tetragonal tantalum molybdenum antimonide Ta4MoSb4 (110) surface (I4/m) / r2SCAN / work function φ: 3.93 eV